Calculated properties

- orthorhombic silver sulfide [Cmcm], substitutional platinum on the silver site (6-fold site), 1 out of 16: MACE-MPA-0 (machine-learned potential) substitution energy 0.27 eV
- Y2ScAlN4 [C2/m], Sr substituting for Y, 1 in 8: GGA-PBEsol substitution energy 3.65 eV
- InGaAl3P5 [P1], Ge substituting for Al (site 2 of 3), 1 in 12: r²SCAN (remark: doubtful) substitution energy 2.38 eV
- tetragonal LaRu₂Ga₂B [P4/mmm], substitutional cadmium on the gallium site, 1 out of 8: r²SCAN substitution energy 1.25 eV
- θ-tantalum nitride [P-6m2], substitutional phosphorus on the nitrogen site, 1 out of 18: r²SCAN substitution energy 3.13 eV
- tetragonal Mg₂AgInSe₄ [I-42m], substitutional silicon on the indium site, 1 out of 5: r²SCAN substitution energy 2.22 eV
- trigonal niobium monosulfide [P3m1], substitutional cobalt on the niobium site, 1 out of 18: BEEF-vdW (remark: doubtful: it includes the strain energy of another functional's geometry) substitution energy 0.89 eV
- monoclinic Rb₂BaSn₂Se₄ [C2/m], substitutional antimony on the selenium site (6-fold site), 1 out of 12: HSE06 (remark: doubtful: it includes the strain energy of another functional's geometry) substitution energy 2.01 eV
- monoclinic Cu₂CdSiS₃Te [Cm], substitutional phosphorus on the sulfur site (site 1 of 2), 1 out of 12: r²SCAN substitution energy 1.29 eV
- monoclinic Sb₂AsS₂ [C2/m], substitutional palladium on the sulfur site (3-fold site), 1 out of 12: PET-MAD-S 1.6 (machine-learned potential) (remark: doubtful: it includes the strain energy of another functional's geometry) substitution energy 1.10 eV
- Ga3Al4P6As [Cm], In substituting for Ga (site 1 of 3), 1 in 9: PET-OMat-S (machine-learned potential) substitution energy 0.44 eV
- cubic Mg₆TiO₈ [Fm-3m], substitutional sodium on the magnesium site, 1 out of 24: GGA-PBEsol substitution energy 4.32 eV
- beta-lithium orthotantalate, substitutional cobalt on the lithium site (site 3 of 3), 1 out of 12: r2SCAN+rVV10 (remark: doubtful: it includes the strain energy of another functional's geometry) substitution energy 3.44 eV
- tetragonal MnPd₄Cu₃ [P4/mmm], substitutional silver on the copper site (site 2 of 3), 1 out of 12: r²SCAN (remark: not the ground state) substitution energy 0.34 eV
- monoclinic Ti₆N [C2/m], substitutional hafnium on the titanium site, 1 out of 24: r2SCAN+SOC (remark: doubtful: it includes the strain energy of another functional's geometry) substitution energy 0.19 eV
- rhombohedral La₅Y₃Sb₈ [R-3m], substitutional hafnium on the yttrium site, 1 out of 6: optB88-vdW (remark: doubtful: it includes the strain energy of another functional's geometry) substitution energy 1.60 eV
- orthorhombic NbW₃S₆Se₂ [Imm2], substitutional arsenic on the selenium site, 1 out of 4: r2SCAN+D3(BJ)-ATM+SOC (remark: doubtful: it includes the strain energy of another functional's geometry) substitution energy 1.64 eV
- orthorhombic SrCa₂ZnO₄ [Cmcm], substitutional aluminum on the zinc site, 1 out of 4: PET-MAD-S 1.6 (machine-learned potential) substitution energy -2.23 eV
- CdSe [Fm-3m], Li substituting for Cd, 1 in 16: GGA-PBEsol substitution energy -0.66 eV
- Nb3Al2C [P4132], As substituting for Al, 1 in 8: SCAN (remark: doubtful: it includes the strain energy of another functional's geometry) substitution energy 0.65 eV
- trigonal Ba₅Co₅O₁₄ [P-3m1], substitutional hafnium on the barium site (6-fold site), 1 out of 5: GGA-PBEsol substitution energy -1.81 eV
- rhombohedral perovskite lanthanum aluminate, substitutional molybdenum on the aluminum site, 1 out of 8: HSE06 (remark: doubtful: it includes the strain energy of another functional's geometry) substitution energy 4.59 eV
- Mg2Au3Ag3 [Immm], Ni substituting for Au (14-fold site), 1 in 12: LDA (remark: doubtful: it includes the strain energy of another functional's geometry) substitution energy 1.06 eV
- trigonal Ba₂SH₂ [P-3m1], substitutional arsenic on the sulfur site, 1 out of 6: MACE-MPA-0 (machine-learned potential) substitution energy 2.48 eV
- TaFeAs [Pnma], V substituting for Ta, 1 in 8: N12 (remark: doubtful: it includes the strain energy of another functional's geometry) substitution energy 0.13 eV
- trigonal Nb₅WC₃ [P3m1], substitutional chromium on the tungsten site, 1 out of 4: BEEF-vdW (remark: doubtful: it includes the strain energy of another functional's geometry) substitution energy 0.43 eV
- AgAuGa2Se4 [I-4], Sn substituting for Ga (site 1 of 2), 1 in 10: r2SCAN+rVV10 substitution energy 1.50 eV
- Mg15Sc [P-6m2], Li substituting for Mg (site 3 of 5), 1 in 45: HSE06 substitution energy 0.03 eV
- NbMo3S3Se5 [Cm], Br substituting for Se (site 3 of 5), 1 in 10: rev-vdW-DF2 (remark: doubtful: it includes the strain energy of another functional's geometry) substitution energy 0.48 eV
- Na2SiTeO6 [R3], V substituting for Te, 1 in 4: r²SCAN (remark: doubtful: two programs disagree under PBEsol) substitution energy -2.38 eV
- monoclinic ordered Ga₀.₆Al₀.₄P₀.₄As₀.₆ [Cm], substitutional zinc on the aluminum site (site 2 of 2), 1 out of 6: mBEEF (remark: doubtful: it includes the strain energy of another functional's geometry) substitution energy 1.61 eV
- Zr3AlCN [P-3m1], Ta substituting for Zr (next to 3 C), 1 in 18: optB88-vdW (remark: doubtful: it includes the strain energy of another functional's geometry) substitution energy 0.13 eV